{"compound": "melt-quenched amorphous InGaZnO₄ (quench rate 3 K/ps)", "system": "O atom (bonded to 1 In, 1 Ga and 2 Zn; 2.75 Å from the defect) at an O vacancy holding one H (charge +1; as H on metal; the missing O was bonded to 1 In, 1 Ga and 2 Zn; nearest metals Zn at 1.8 Å, In at 2.2 Å, Zn at 2.3 Å, Zn at 3.0 Å and Ga at 3.1 Å)", "method": "DFT-r2SCAN", "remark": "not checked against measurements; a learned potential made the glass; without the cell's charged background, about 0.2 eV higher per unit of positive charge; with the core hole its sign may differ", "initial-state O 1s binding-energy shift (relative to its element's mean in the defect-free film) [eV]": 0.40, "initial-state O 1s binding-energy shift (relative to the same atom without the defect) [eV]": 0.09}
{"compound": "RuAl", "space_group": "Pm-3m", "system": "under a constant hydrostatic pressure of 8 GPa, in tension along [100], other stresses relaxed, stress and strain counted from the hydrostatic state", "method": "DFT-r2SCAN", "transverse strain (perpendicular to the load and to [010], at 1% tensile strain) [%]": -0.3, "transverse strain (perpendicular to the load and to [010], at 2.5% tensile strain) [%]": -0.8, "transverse strain (perpendicular to the load and to [010], at 5% tensile strain) [%]": -1.5, "transverse strain (perpendicular to the load and to [010], at 7.5% tensile strain) [%]": -2.2, "transverse strain (perpendicular to the load and to [010], at 10% tensile strain) [%]": -2.9, "transverse strain (perpendicular to the load and to [010], at 12.5% tensile strain) [%]": -3.5}
{"compound": "OH-terminated amorphous SiO₂ (4.1 OH/nm²)", "system": "reaction O-H* + O-AlMe2* → (O)2AlMe* + CH4 (later ligand exchange; following O-H* + AlMe3 → O-AlMe2* + CH4; the grafted Al is bonded to one O and one OH of the surface), surface supercell of 1.45 nm²", "method": "transition-state theory on ωB97M-V//r2SCAN+rVV10 with a CCSD(T) cluster correction", "remark": "r2SCAN+rVV10 missed its lab check on barriers; a higher saddle may lie on the way; one patch of a glass that a learned potential made", "log10 of the rate constant of crossing the barrier in s⁻¹ (100 °C)": 4.1, "log10 of the rate constant of crossing the barrier in s⁻¹ (200 °C)": 5.9, "log10 of the rate constant of crossing the barrier in s⁻¹ (300 °C)": 7.0, "log10 of the rate constant of crossing the barrier in s⁻¹ (400 °C)": 7.8}
{"compound": "F-covered W(110) at a coverage of 14.2 F atoms/nm², starting from the clean surface", "system": "reaction HF(g) → F(surface) + 1/2 H2(g), cell area 0.85 nm²", "method": "rev-vdW-DF2//r2SCAN+rVV10", "remark": "r2SCAN+rVV10 missed its lab check", "mean reaction energy (from zero up to this coverage) [eV]": -1.14}